Calculated properties

crystal	method	length of the breaking Ir-C bond in the transition state [Å]	imaginary frequency of the transition state (magnitude, rigid slab) [cm⁻¹]	q$_{Bader}$(ads) at the TS [e]	ZPE correction to the forward barrier [eV]
the reaction Ir(cyclo[CCHCHCHCH])* → Ir* + cyclo[CCHCHCHCH]* on Ir(111)	rev-vdW-DF2	2.85	51	-0.34	-0.03